Simulation summary

gas-phase oxidative addition of PH3 to Rh(CH2CHCH2)(CO)2 to form RhH(CH2CHCH2)(PH2)(CO)2; CCSD(T)//ωB97X-D3(BJ) (remark: the same calculation in ωB97M-V missed its lab check on transition metals' reaction enthalpies; a species has a lower, rearranged form); ΔH_rxn at 298 K: 16.7 kJ mol⁻¹
hydrolysis of the Si–O bond of Si(CH3)2F-OSiH3 (a low-k organosilicate cluster model) in aqueous solution, neat H₂O, associative path, 3 added explicit H₂O; PBE0-D3(BJ)/SMD//B3LYP-D4 (remark: this method missed its lab check); free-energy difference at 25 °C (first intermediate, an adduct, minus separated reactants): 91.9 kJ mol⁻¹; Gibbs energy ΔG of the 2nd intermediate (addition complex) relative to the infinitely separated reactants at 25 °C: 93.1 kJ mol⁻¹
uncovered (100) face of Si0.5Ge0.5, reconstructed into asymmetric dimers with primitive (2×2) periodicity, Br atom (bonded to Si of the surface) of reacted HBr (split into Br (on Si) and H (on Ge)), adsorption density 0.82 nm⁻²; HSE06 ΔSCF on r²SCAN+rVV10 geometries (remark: not checked against measurements; one random arrangement of the alloy; other products may be lower); chemical shift ΔEb of the bromine 3d5/2 binding energy relative to bromine bonded to hydrogen in HBr vapour: -3.37 eV
AlCl adsorbed on Al/Rh-terminated RhAl(110) precovered with 5.9 Al(CH3) per nm², 1.01 nm² cell; RPBE//rev-vdW-DF2 (remark: the same calculation in rev-vdW-DF2 missed its lab check on clean surfaces); binding energy to the surface (negative if bound): -1.39 eV; ΔΔE_ads vs. clean surface (positive = weaker binding): 1.29 eV
amorphous Ga-Zn oxide (Ga:Zn = 5:1), O atom (bonded to 2 Ga and 1 Zn; 3.21 Å from the defect) at an O vacancy (charge 0; the missing O was bonded to 3 Ga; nearest metals Ga at 1.5 Å, Ga at 1.6 Å, Ga at 2.8 Å, Ga at 3.1 Å and Ga at 3.7 Å); HSE06 on r²SCAN geometries (remark: such values missed their lab check; a learned potential made the glass; the sign means little, as η is near 1); ¹⁷O quadrupolar coupling constant C_Q: 5.45 MHz
theta-Al2O3, (H_i + N_O) complex, charge -1, spin 1/2, on the O site with 3 Al at a mean 1.83 Å, about Cs symmetry, nucleus: Al with 4 O at 1.78 to 1.84 Å, 2.18 Å from the atom with the most spin, mean of 2 alike; hybrid DFT (HSE06) (remark: this charge is never the stable one; the isotropic part lacks core polarization); ²⁷Al Fermi contact coupling A_iso: 247 MHz; ²⁷Al anisotropic hyperfine constant b (A∥ = a + 2b): 19.1 MHz
aqueous cleavage of the Si-Si bond of Si(NH2)3-SiH3 (a cluster model of silicon-rich nitride) by F⁻, 3 extra explicit H2O, [etchant] = 1 M, associative pathway; ωB97M-V/SMD//B3LYP-D4 (remark: this method missed its lab check; the change with temperature is unreliable); activation free energy at 80 °C (largest rise from the reactants or any earlier minimum): 71.4 kJ mol⁻¹; base-10 logarithm of the per-bond Eyring rate in s⁻¹ at 80 °C and an etchant concentration of 1 mol L⁻¹: 2.3
Mg3CdTe4 in P-43m, Fe on Cd's site, an ordered alloy, in the growth that favours it most, with chemical potentials relative to the elements of -0.1 eV for Fe and -0.93 eV for Cd; r²SCAN+rVV10 with HSE06 band edges (remark: not checked against measurements); formation energy E_f of the defect with charge +1 for a Fermi level at the top of the valence band: -0.21 eV; formation energy E_f of the defect with charge 0 for a Fermi level at the top of the valence band: 0.56 eV; formation energy E_f of the defect with charge -1 for a Fermi level at the top of the valence band: 2.97 eV; formation energy with the Fermi level at midgap: 0.56 eV
bare β-Si3N4(0001), N atom (bonded to 2 C and Zr, and to Si of the surface; one of 3 alike) of intact adsorbed Zr(NEtMe)4, coverage 0.67 per nm²; PBEsol ΔSCF on r²SCAN+rVV10 geometries (remark: not checked against measurements; the surface is metastable, as it has a lower form; partly dissociated, with a bond stretched by over 18%); N 1s BE shift (ref. N bonded to 2 C and Zr in TEMAZ gas): 1.82 eV
a-InGaZnO (In:Ga:Zn = 5:1:3), In atom (bonded to 5 O; 2.30 Å from the defect) at an O vacancy (charge +2; the missing O was bonded to 2 In and 2 Zn; nearest metals In at 2.3 Å, In at 2.5 Å, Zn at 2.5 Å, Zn at 2.7 Å and Zn at 2.8 Å); HSE06 on r²SCAN geometries (remark: such values missed their lab check, which had only other elements; a learned potential made the glass; includes a lasting rearrangement of the glass; the sign means little, as η is near 1); ¹¹⁵In quadrupolar coupling constant C_Q: 202 MHz
V_Ge near the interface of HfO2/SiO2 on Si0.75Ge0.25(001) strained to Si, interface 4, lower (001) surface of Si0.75Ge0.25 adjoining SiO2: site 3.1 Å within Si0.75Ge0.25, bonded to 2 Ge + 2 Si; hybrid DFT (HSE06) (remark: one site in one model); net spin polarization N↑ − N↓ in charge state 0: 0.00 Bohr magnetons; shortest Si-Ge distance across the vacancy in charge state 0: 2.71 Å
w-Al0.67Sc0.33N(0001) capacitor (Al(111) electrodes, shorted, V = 0), 8 cation planes thick, ordered alloy with zigzag chains of the rarer cation, fcc Al strained to fit the film, abrupt single-domain model, polarized from bottom to top, with one N vacancy in the layer of cation plane 3 from the bottom, one per 55 Å², neutral cell, planes counted from the interface that the polarization points away from; r²SCAN+rVV10 (remark: not checked against measurements; an electrode reconstructed); out-of-plane component of the cation–anion relative polar displacement for cation layer 7: 0.52 Å; out-of-plane component of the cation–anion relative polar displacement for cation layer 8: 0.57 Å
rutile (TiO2), Ni_Ti, charge +2, spin 1, about Cs symmetry, nucleus: O with 1 Ni at 1.85 Å and 2 Ti at 1.95 to 1.98 Å, 2.79 Å from the atom with the most spin, mean of 2 alike; hybrid DFT (HSE06) (remark: a lower, rearranged state exists; the ground state is unsure); ¹⁷O Fermi contact term: 2.67 MHz; ¹⁷O anisotropic hfi parameter (A∥ − a)/2: 1.56 MHz; eQV_zz/h at the ¹⁷O nucleus: -8.05 MHz; nuclear quadrupole coupling asymmetry η: 0.46; spin density integrated over the atom's Voronoi cell: -0.016 electrons; Ns↑ − Ns↓ in the atom's PAW sphere: -0.001 electrons
borosilicate glass with a 4:15 molar ratio of boron to silicon (model composition Si30B8O72), reaction B-O + HCl → B-Cl + H-O of one molecule with one B-O bond, attack on B in one BO3 unit, breaking a representative 1.36 Å bond to the O that bridges 1 B and 1 Si at 143°; r²SCAN on r²SCAN+rVV10 geometries (remark: the same calculation in r2SCAN+rVV10 missed its lab check on reaction energies; the glass is a bond-switching model); net reaction energy E_rxn (reference: molecule in vacuum and empty glass matrix, negative values favorable): 0.89 eV
hexagonal GaN, (Mn_Ga + F_N) complex, charge -1, spin 5/2, about C1 symmetry, nucleus: N with 3 Ga at 1.89 to 1.92 Å and 1 Mn at 2.09 Å, 2.09 Å from the atom with the most spin; r²SCAN on HSE06 geometries; ¹⁴N NQCC: -1.54 MHz; spin density integrated over the atom's Voronoi cell: 0.076 electrons
HfO2 (hafnium oxide) in Pca21, No. 29, N_O, at the O site with 4 Hf neighbors (average distance 2.18 Å), spin moment 1 μB in the 0 charge state and 0 μB in the -1 charge state, with the 0 charge state in a metastable structure; hybrid DFT (HSE06) (remark: from an extrapolated curve; such barriers missed their lab check, and real ones can be far lower); classical activation energy for hole capture at charge -1, from the CC diagram: 0.06 eV
aqueous conversion of [Ce(C4H4O6)(OH)(H2O)5] (distorted pentagonal bipyramidal, doublet, ligand bound by 1 carboxyl O, protonated at alcohol O ×2) to [Ce(C4H4O6)(OH)(H2O)4] (dodecahedral, doublet, ligand bound by 1 alcohol OH and 2 carboxyl O, protonated at alcohol O and coordinated alcohol O), balanced by liquid water; ligand, in any protonation state: L-tartrate; r²SCAN-D4/SMD//B3LYP-D4 with no outer waters (remark: not checked against measurements; Ce's f orbital was held fixed, which can move it by several kJ/mol); standard ΔG at 25 °C: 4.4 kJ mol⁻¹
SiO2 on Si0.75Ge0.25(001) strained to the silicon lattice, Si dangling bond (backed by two Si and one Ge, a centre of the Pb family) with added H near the interface, located in Si0.75Ge0.25, interface 1 at a distance of 0.9 Å; hybrid DFT (HSE06) (remark: one site in one model; a lower structure may be missing; this method missed its lab check); H binding energy (positive if bound) relative to interstitial H 8.3 Å into Si0.75Ge0.25, Fermi level at the Si0.75Ge0.25 VBM: 2.27 eV; dissociation energy to interstitial H 8.3 Å inside the Si0.75Ge0.25, Fermi level at the middle of the Si0.75Ge0.25 band gap: 2.73 eV; H trapping energy relative to the H interstitial 8.3 Å into Si0.75Ge0.25 (positive = bound), EF = EC of Si0.75Ge0.25: 1.92 eV
single In adatom at a densely packed step edge of Rh(100); transition-state theory on PBEsol (remark: the same calculation in r2SCAN+rVV10 missed its lab check on barriers); per-path rate constant for hopping along the foot of the step at 25 °C: 500000 s⁻¹; per-path rate constant for hopping along the foot of the step at 100 °C: 1.1e+07 s⁻¹; per-path rate constant for hopping along the foot of the step at 250 °C: 3.9e+08 s⁻¹; per-path rate constant for hopping along the foot of the step at 400 °C: 2.8e+09 s⁻¹
an O vacancy holding one H in amorphous In-Ga-Mg oxide (In:Ga:Mg = 1:1:1), mean over sites; HSE06 (relaxed in HSE06) (remark: a learned potential made the glass; not checked against measurements; the RPA puts such levels lower in energy; some of its traps are shallow in r2SCAN, and may ionise in a larger cell); (+/-) level's depth below the conduction band minimum: -0.24 eV; E_CBM − ε(+1/-1), with any energy-lowering hop made in each charge state: -0.38 eV
Ir(C2H4)2Cp adsorbed on Ir(211); detailed balance with unit sticking on optB88-vdW//rev-vdW-DF2 (remark: the same calculation in rev-vdW-DF2 missed its lab check on binding energies; an adsorbate's ring lies on the surface, and has nearly left its metal; some starts fell apart, so it may be short-lived); log10 of the desorption rate constant in s⁻¹ at 200 °C: -32.7; log10 of the desorption rate constant in s⁻¹ at 300 °C: -23.7; log10 of the desorption rate constant in s⁻¹ at 400 °C: -17.5
wurtzite-phase CdSe (P6_3mc) with an In concentration of 4.9×10²⁰ cm⁻³ (2.78% of the Cd sites), periodically repeated neutral impurity, at the pure host's r2SCAN+rVV10 lattice constants, SOC not included; HSE06 on r²SCAN geometries (remark: this method missed its lab check); calculated ΔEg (undoped host, same electron density, jellium background): -0.058 eV; blue shift of the absorption edge of the undoped host at the same electron concentration in jellium: 1.222 eV; optical mass of the pristine host at the same free-electron density with compensating jellium: 0.312 mₑ; bare plasma frequency ωp of the dopant-free host with equally many electrons in jellium: 1.47 eV
HfZrO4 in Pc, F on O's site next to interstitial H, on the O site with 1 Hf + 2 Zr neighbours at a mean 2.11 Å, net spin 1 μB at charge +1 and 0 μB at charge 0, in a metastable form at charge +1; DD-r²SCAN + one-dimensional multiphonon theory with HSE06 coupling (remark: one charge is never the lowest (negative U); other routes probably dominate; depends on where the coupling is taken; such values missed their lab check badly, and real capture can be far faster); direct multiphonon-emission cross section for conduction-band electron capture at 300 K, q = +1: 1.4e-20 cm²
beta-Ga2O3 in C2/m, No. 12, (S_O + Fe_Ga) complex, charge +2, spin 5/2, on the O site with 3 Ga at a mean 1.91 Å and the Ga site with 6 O at a mean 2.00 Å, about C1 symmetry, nucleus: Ga with 4 O at 1.84 to 1.86 Å, 3.37 Å from the atom with the most spin; r²SCAN on HSE06 geometries (remark: the isotropic part lacks core polarization; in a test radical the isotropic part was over 25% off the all-electron value); isotropic hf interaction constant a of ⁶⁹Ga: 8.88 MHz; Ga-69 dipolar hyperfine constant A_dip (A∥ = A_iso + 2A_dip): 0.90 MHz
InP(001)-2×2:H, reaction In(CH3)3(g) + H* → In(CH3)2* + CH4(g) (exchange with a surface group; the molecule's C atom bonds to the surface group's H atom, and the rest of the molecule stays on the surface) at a surface P atom, one hydrogen atom per dimer, 1.39 nm² surface cell; HSE06-D3(BJ)//r²SCAN+rVV10 (remark: not checked against measurements); transition-state energy relative to the adsorbed state: 0.90 eV; TS energy vs. separated reactants: -0.27 eV; reverse barrier from the adsorbed products: 1.80 eV
RuO4 adsorbed on the clean GaAs(110) surface, coverage 0.74 × 10¹⁴ cm⁻², molecular state; r²SCAN+rVV10 (remark: this method missed its lab check; partly dissociated, with a bond stretched by over 18%; a bond of the surface opens); ΔE_ads (negative means binding): -2.64 eV
cubic Y2O3, substitutional vanadium impurity at the yttrium site, Y site type: 6 × O at mean 2.28 Å, spin polarization 0 μB at q = +2 and 1 μB at q = +1; DFT (r2SCAN) (remark: such barriers missed their lab check, and real ones can be far lower); Eb,n (classical, CC diagram, q = +2 before capture): 0.71 eV; activation barrier for capture of an electron at charge +2, Marcus model: 0.81 eV
4H-SiC in P63mc, Mg on Si's site next to P on Si's site, 4H polytype, charge 0, spin 1/2, on the quasi-cubic site of Si and the quasi-cubic site of Si, about C1 symmetry, nucleus: Si with 4 C at 1.87 to 1.89 Å, 1.87 Å from the atom with the most spin; hybrid DFT (HSE06) (remark: the isotropic part lacks core polarization); Si-29 contact hyperfine constant: 27.9 MHz; anisotropic ²⁹Si hyperfine constant b (A∥ = a + 2b): 0.52 MHz
hafnon (HfSiO4), (Y_Hf + Y_Hf) complex, charge 0, spin 1, about C2h symmetry, nucleus: O with 1 Si at 1.60 Å and 2 Hf at 2.13 to 2.29 Å, 2.67 Å from the atom with the most spin, mean of 4 alike; DD-PBE0 on HSE06 geometries; ¹⁷O Fermi contact term: -1.31 MHz; ¹⁷O anisotropic hfi parameter (A∥ − a)/2: -3.96 MHz; spin density integrated over the atom's Voronoi cell: 0.042 electrons
4H-SiC substrate with its polar faces covered by nitrided SiO2, C atom (bonded to 2 H at 1.09 Å and 2 Si at 1.93 to 1.97 Å; bonded to the added H; 1.3 Å into the amorphous SiO2 from the interface at the Si face (0001) of 4H-SiC) at interstitial H (charge 0; spin moment 1 μB; 1.5 Å into the amorphous SiO2 from the interface at the Si face (0001) of 4H-SiC) in a stack; PBEsol ΔSCF on HSE06 geometries (remark: atoms' shifts narrowly missed their lab check; one small model of the interface; includes a wider rearrangement of the stack; atoms move off their sites); contribution of initial-state effects to the carbon 1s XPS shift compared with the same atom without the defect: -0.83 eV; final-state (screening) contribution to the C 1s binding energy shift relative to the same atom in the defect-free structure: 0.81 eV
Q³ α-cristobalite SiO2(101) surface (4.9 SiOH nm⁻²), loss peak (mostly the O-H stretch of OH bonded to Y) in the infrared difference spectrum (after less before, reacting groups only, field normal to the surface, 20 cm-1 line width) of the step Y-O-H* + HfCl4 → Y-O-HfCl3* + HCl (earlier: YCp3 binds at O-H and loses Cp as CpH, then H2O replaces the grafted group's Cp with OH, releasing CpH (twice)), 1.6 nm² per periodic cell; r²SCAN+rVV10 (remark: such values missed their lab check in r2SCAN+rVV10; one OH had gained or lost an atom beforehand, which the equation doesn't show; noisy force constants; the product may have lower forms); harmonic frequency: 3922 cm-1
bare Ge(100), with buckled dimers (p(2×2)), surface Ge atom (bonded to 3 Ge, and to Al of the adsorbate; 0.2 Å below the adsorbate-free surface's top heavy atom) beside intact adsorbed AlMe2(OiPr), coverage 0.78 per nm²; r²SCAN on r²SCAN+rVV10 geometries; Bader charge on Ge in the ground state: -0.34 e; q_Bader(Ge) with the core hole (hole charge included): -0.56 e